First-principles data

r2SCAN+rVV10 run on one Ne atom on free-standing pristine monolayer 1H-WS2, at the transition state for passing through finished: total magnetic moment μ_tot (spin contribution) = 0.00 Bohr magnetons
HSE06 hybrid DFT run on interstitial oxygen in low-density amorphous InGaZnO4 (5.53 g/cm³), at a site where it rests at charge 0 as a peroxide ion, with O bonded to Ga at 1.86 Å, and O bonded to Zn at 2.12 Å, Zn at 2.14 Å, In at 2.22 Å (remark: a learned potential made the glass; not checked against measurements, and a related check on crystals missed; one site in one model) finished: (2−/0) CTL above the VBM = 1.95 eV
ωB97M-V//ωB97X-D3(BJ) run on gas-phase dissociation Zr(OMe)4(OH2)⁻ (in loosely held pieces) → Zr(OMe)3(OH2)⁻ + OCH3 (remark: not checked against measurements; the ion is at best metastable) finished: reaction energy for dissociation at 0 K = 4.24 eV
ωB97M-V/SMD//B3LYP-D4 run on the first intermediate in the aqueous cleavage of the Si-O bond of Si(OSiH3)2(NH2)-OSiH3 (a cluster model of silicon oxynitride) by acid hydrolysis with H3O⁺, 3 further explicit waters, etchant at 1 mol/L, associative path; at this point: adduct finished: Wiberg bond order (WBO) of the silicon–oxygen bond to the leaving group = 0.71, q_IAO(central Si) = 1.87 e, leaving O atom charge (IAO) = -1.01 e
r2SCAN+rVV10 run on one Br atom on free-standing monolayer h-BN with a four-atom hole (one N and its three neighbours) whose 6 rim atoms are replaced by O (remark: r2SCAN+rVV10 missed the one such barrier measured) finished: energy of the penetration transition state with respect to the isolated atom = 1.39 eV, energy relative to ½ Br2 (at the transition state for passing through) = 2.55 eV, energy relative to an adatom on the pristine sheet (at the transition state for passing through) = 1.92 eV
a collision-limit estimate on r2SCAN-D4//PBE0-D3(BJ) run on gas-phase reaction TaF3Cl2 → TaF2Cl2 + F (remark: not checked against measurements) finished: maximum possible log10 k∞ at 200 °C, k∞ in s⁻¹ = -44.3, maximum possible log10 k∞ at 300 °C, k∞ in s⁻¹ = -33.6, maximum possible log10 k∞ at 400 °C, k∞ in s⁻¹ = -26.0
HSE06-D3(BJ)//r2SCAN+rVV10 run on H-terminated Si(110) (one H per top-layer Si atom), reaction Si-H* + MoO2Cl2 → Si-Cl* + MoHO2Cl, 1.25 nm² surface unit cell (remark: not checked against measurements) finished: reaction energy before product desorption, relative to the separated reactants = -0.12 eV, reaction energy including product desorption, relative to the separated reactants = 0.41 eV, energy of desorption of the volatile product = 0.54 eV
transition-state theory on rev-vdW-DF2//r2SCAN+rVV10 run on α-cristobalite SiO2(101) surface with 4.9 Cl atoms per nm², reaction Cl* + BuSH → SBu* + HCl (BuSH = butanethiol), 1.63 nm² surface unit cell, gas-phase pressure of 10 Pa (remark: not checked against measurements) finished: Arrhenius activation energy for desorption of the gaseous product at 250 °C = 0.23 eV, log10 of the first-order rate constant for desorption of the gaseous product in s⁻¹ at 250 °C = 12.6
r2SCAN+rVV10 run on clean Si(001)-2×1, reaction SiH4(g) → SiH3* + H* (dissociative adsorption; SiH3 goes to the Si atom and H to the Ga atom) at the two atoms of one dimer (bare Si and bare Ga), 2.36 nm² cell (remark: not checked against measurements) finished: energy of adsorption before reaction, with negative values for bound states = -0.44 eV, product energy referenced to the separated reactants = -1.31 eV
RPBE on rescaled rev-vdW-DF2 geometries run on substitutional germanium impurity on a host site 2.2 Å below the stepped (211) face of iridium (remark: the same calculation in rev-vdW-DF2 missed its lab check on pure metals) finished: E_f(Ge_Ir) with respect to solid Ge and Ir = 0.13 eV, impurity segregation energy, E(this site) − E(same site type 4.6 Å deep) = -0.46 eV
LAK run on hcp zinc, r²SCAN geometry finished: ρ₀λ product along a (constant mean free path approximation) = 10.9 ×10⁻¹⁶ Ω m², ρ₀λ product along c (constant mean free path approximation) = 8.12 ×10⁻¹⁶ Ω m², ratio λ/⟨σ⟩ of mean free path to direction-averaged conductivity (constant λ) = 9.79 ×10⁻¹⁶ Ω m²
HSE06 hybrid DFT run on interstitial O2 in an amorphous In–Ga–Zn oxide with atomic ratio In:Ga:Zn = 3:2:1, void-adjacent site where it sits as triplet O2 in charge state 0, one O not bonded to any metal, the other bonded to In at 2.58 Å (remark: a learned potential made the glass; not checked against measurements, and a related check on crystals missed; one site in one model) finished: effective correlation energy U_eff = 0.35 eV
PBEsol on r2SCAN geometries run on pentatitanium trisilicide (space group P6_3/mcm), Ta dissolved, chemical potentials bounded by the elemental phases or spontaneous vacancy formation, competing compounds not considered (remark: the same calculation in r2SCAN missed its lab check) finished: equilibrium activation energy Q for diffusion via Ti vacancies in the Ti-rich limit, measured from its lowest-energy site = 6.08 eV, equilibrium activation energy Q for diffusion via Ti vacancies in the Si-rich limit, measured from its lowest-energy site = 4.74 eV
LAK on r2SCAN geometries run on Si3Ge (P-4m2) with a substitutional Al concentration of 2.5×10²⁰/cm³ (2.08% of Ge lattice sites), ordered alloy, neutral dopants in a periodic supercell, undoped r2SCAN lattice parameters, without SOC (remark: not checked against measurements) finished: Fermi-surface band velocity as a fraction of the undoped band's, corrected for folding by the dopant superlattice = 0.98, unfolded spectral weight at the Fermi wave vector kF = 93 %, Al-derived fraction of the band at the Fermi level EF = 1.5 %, contribution of the replaced host atom to the band at the Fermi surface before doping = 0.7 %
harmonic transition-state theory on r2SCAN+rVV10//rev-vdW-DF2 run on dissociation of adsorbed CH3N into adsorbed CH3 and an adsorbed N atom on Si-terminated PtSi(011) (axes b < a < c) (remark: the same calculation in rev-vdW-DF2 missed its lab check on barriers; the surface itself rearranges) finished: decadic logarithm of the forward rate coefficient in s⁻¹ at 200 °C = -12.3, decadic logarithm of the forward rate coefficient in s⁻¹ at 300 °C = -7.9, decadic logarithm of the forward rate coefficient in s⁻¹ at 400 °C = -4.8, lg(k_rev/s⁻¹) at 300 °C, site-normalised, unit coverages = -10.5
PBE0-D3(BJ)//ωB97X-D3(BJ) run on gas-phase DI process e⁻ + GeCl2(CO) → 2e⁻ + GeCl2⁺ + CO (remark: not checked against measurements) finished: thermodynamic energy threshold E_thr at 0 K = 10.19 eV
r2SCAN+rVV10 run on isolated slab with 12 metal-atom layers built from bulk ferroelectric Pca21 HfO2 in the (001) orientation, polarization along c, per 26 Å² cell: 2 H2O on each side, 1 H⁺ removed from the positive side and added to the negative side (remark: not checked against measurements) finished: surface energy (mean of both faces, relative to the crystal and free H2O at 0 K) = -0.17 J/m², ΔE vs. bulk m-phase (P21/c) and free H2O at 0 K = 21.1 meV per cation, ΔE_bulk of the parent phase relative to the m-phase (P21/c) = 44.8 meV per cation
r2SCAN+rVV10 run on N replacing O at the 180° (100) DW in tetragonal-phase PbTiO3, epitaxially strained to SrTiO3 (a and b fixed), charge state q = -1, defect at fractional coordinates (0, 0.5, 0.5) of the non-polar parent cell, one defect per 65 Å² of wall, planar wall motion (remark: not checked against measurements; uncorrected for its images' field, which can attract the wall) finished: barrier to the wall stepping through the defect in the more favorable direction = 0.272 eV, Ea for the wall step through the defect, harder direction = 0.298 eV, overall DW propagation barrier across the defect site (easier direction) = 0.354 eV, largest overall uphill energy for the domain wall to get past the defect, harder of the two directions = 0.354 eV
harmonic transition-state theory on r2SCAN+rVV10//rev-vdW-DF2 run on the reaction Ti(NH)F3* → TiF3* + NH* on N/Ti-terminated TiN(100) (remark: the same calculation in rev-vdW-DF2 missed its lab check on barriers) finished: decadic logarithm of the forward rate coefficient in s⁻¹ at 200 °C = -16.4, decadic logarithm of the forward rate coefficient in s⁻¹ at 300 °C = -11.1, decadic logarithm of the forward rate coefficient in s⁻¹ at 400 °C = -7.4, lg(k_rev/s⁻¹) at 300 °C, site-normalised, unit coverages = 7.4
r2SCAN-D4/SMD//B3LYP-D4 run on wet-etch step in which aqueous OH⁻ breaks the SiH(OH)-Si bond on a Si(100)-like edge of the H-capped Si10 cage, associative pathway, 3 additional explicit waters, etchant concentration 1 mol/L (remark: this method missed its lab check) finished: relative Gibbs energy of the pre-reactive complex (25 °C, separated reactants as zero) = -25.4 kJ mol⁻¹, ΔG_TS1 referenced to the separate reactants (Si–O bond making and H transfer, T = 25 °C) = 34.7 kJ mol⁻¹, relative Gibbs energy of intermediate 1 (adduct, 25 °C, separated reactants = 0) = 1.4 kJ mol⁻¹, G(TS2) − G(separated reactants) for the Si–Si bond-breaking step at 25 °C = 17.3 kJ mol⁻¹, free energy of intermediate 2, with the bond cleaved and a new group on the centre, relative to the isolated reactants at 25 °C = -24.6 kJ mol⁻¹, relative Gibbs energy of the third transition state (hydrogen transfer, 25 °C, separated reactants = 0) = -22.1 kJ mol⁻¹
TASK on r2SCAN geometries run on InAs (F-43m) with Tl on 6.25% of the In sites (1.1×10²¹ cm⁻³), periodic array of neutral dopants, at the undoped r2SCAN+rVV10 lattice, no spin-orbit coupling (remark: not checked against measurements) finished: impurity scattering potential for electrons (rms matrix element times cell volume) at q = 1.03 Å⁻¹ and 1.19 eV from the conduction band edge = 84 eV Å³
r2SCAN with spin–orbit coupling + Boltzmann transport with a constant mean free path run on La2Al2I (space group P6_3/mmc), r²SCAN geometry (remark: not checked against measurements; without dispersion, so weakly bound layers or chains may lie too far apart) finished: orbital magnetoresistance with the field perpendicular to the current (three-axis average, field × mean free path = 100 T nm) = 2.8 %, orbital magnetoresistance with the field perpendicular to the current (three-axis average, field × mean free path = 1000 T nm) = 81 %, orbital Δρ∥/ρ0 averaged over three axes at Bℓ = 100 T·nm = 0.41 %, orbital Δρ∥/ρ0 averaged over three axes at Bℓ = 1000 T·nm = 10 %
PBEsol ΔSCF on r2SCAN+rVV10 geometries run on bare (0001)-oriented ruthenium surface, C atom (in C13H17HfO; bonded to 3 C and Hf; one of 2 alike) of reacted Hf(MeCp)2Me(OMe) (split into C13H17HfO (on Ru) and CH3 (on Ru)), θ = 0.63 nm⁻² (remark: its lab check passed, but had no case like this; other products may be lower) finished: carbon 1s electron binding energy below the Fermi level after calibration against a single experimental peak = 284.78 eV
HISS run on amorphous Ga2O3 after uptake of one water molecule (molecular, or dissociative to give two OH), at a site beside a void where it rests at charge 0 as two hydroxyls, with O bonded to Ga at 1.93 Å, Ga at 2.07 Å, Ga at 2.23 Å, and O bonded to Ga at 1.98 Å, Ga at 2.05 Å, Fermi level at the conduction band minimum, against water vapour (remark: a learned potential made the glass; not checked against measurements, and a related check on crystals missed; without dispersion; one site in one model) finished: E^f (q = 0) = -0.76 eV
scalar-relativistic ωB97M-V run on two-atom system of uncharged C and Bi in free space, zero of energy at infinitely separated atoms, lowest electronic state obtained (remark: not checked against measurements) finished: energy relative to the separated atoms at R = 0.5 Å = 830.7 eV, energy relative to the separated atoms at R = 0.6 Å = 471.8 eV, energy relative to the separated atoms at R = 0.7 Å = 278.0 eV
B2GP-PLYP-D3(BJ)//ωB97X-D3(BJ) run on electron-impact cracking of TaFCl4 gas to TaFCl3⁺ + Cl + 2e⁻ (remark: not checked against measurements) finished: thermodynamic energy threshold E_thr at 0 K = 11.06 eV
r2SCAN meta-GGA run on amorphous In-Ga mixed oxide with a molar In-to-Ga ratio of 1:2, In atom (with a share of the trapped electrons; neighbours O at 2.02, 2.08 and 2.51 Å; nearest metal In at 2.72 Å; 2.62 Å from the defect) at an O vacancy holding one H (charge -1; as H on metal; the missing O was bonded to 2 In and 2 Ga; nearest metals Ga at 1.9 Å, Ga at 2.4 Å, In at 2.5 Å, In at 2.6 Å and In at 2.7 Å) (remark: a learned potential made the glass; metals trap two of the electrons, and in HSE06 such forms are almost never as stable as charge +1) finished: change in atomic-sphere s occupancy Δns (same atom, with the defect minus without) = 0.15
PBEsol on rescaled r2SCAN geometries run on silver (space group Fm-3m), substitutional In-Zn pair (both on Ag sites), supercell size: 108 sites (remark: the same calculation in r2SCAN missed its lab check on indium's pairs in Cu and Ag) finished: binding energy of the lowest-energy configuration found (positive = attractive) = -0.003 eV
harmonic transition-state theory on RPBE//rev-vdW-DF2 run on splitting of chemisorbed SiHF3 into adsorbed SiHF2 and a fluorine adatom on Si-terminated NbSi2(10-12) finished: decadic logarithm of the forward rate coefficient in s⁻¹ at 200 °C = 6.2, decadic logarithm of the forward rate coefficient in s⁻¹ at 300 °C = 7.2, decadic logarithm of the forward rate coefficient in s⁻¹ at 400 °C = 7.9, lg(k_rev/s⁻¹) at 300 °C, site-normalised, unit coverages = 9.9, log10 of the reaction probability per incident gas molecule at 300 °C = -8.8
transition-state theory with Eckart tunneling on PBE0-D3(BJ)//ωB97X-D3(BJ) run on reaction ScCl3(g) + SiH4(g) → Sc(SiH3)Cl2(g) + HCl(g) (remark: not checked against measurements; in ωB97M-V at 300 °C it's limited by the products' separation, so only an upper bound) finished: log10 k_HPL at 100 °C (k in cm³/molecule/s) = -37.7, log10 k_HPL at 200 °C (k in cm³/molecule/s) = -31.4, log10 k_HPL at 300 °C (k in cm³/molecule/s) = -27.3, log10 k_HPL at 400 °C (k in cm³/molecule/s) = -24.4
r2SCAN meta-GGA run on a-InGaZnO (In:Ga:Zn = 1:1:2), O atom (bonded to 1 In, 1 Ga and 1 Zn at 1.83 to 2.07 Å), quenched, defect-free, sample ID 5 (remark: such values missed their lab check; a learned potential made the glass) finished: C_Q (e²qQ/h) of ¹⁷O = 5.70 MHz, η (EFG) = 0.42
transition-state theory with Eckart tunneling on CCSD(T)//ωB97X-D3(BJ) run on metathesis reaction WCl6 + Si2H6 → WHCl5 + SiH3SiH2Cl in the gas phase (remark: not checked against measurements; part of the path wasn't followed, so the barrier may be higher; its basis overbinds saddles with such heavy atoms, so the barrier is probably too low) finished: log10 k_HPL at 100 °C (k in cm³/molecule/s) = -25.2, log10 k_HPL at 200 °C (k in cm³/molecule/s) = -22.8, log10 k_HPL at 300 °C (k in cm³/molecule/s) = -21.2, log10 k_HPL at 400 °C (k in cm³/molecule/s) = -20.0